DFT results

Task: estimate the HISS result for a silicon vacancy near the interface between SiO₂ and Si(001) in model 3 (2.1 Å on the Si side of interface 1, site bonded to 4 Si atoms) (remark: one site in one model; the defect moves or rebonds away from this site; includes a wider rearrangement of the stack; its rebonding leaves an atom further out short of a bond; the same calculation in HSE06 missed its lab check).
Answer: Et − Ev (+1/0), Si 0.77 eV and Et − Ev (0/-1), Si 0.89 eV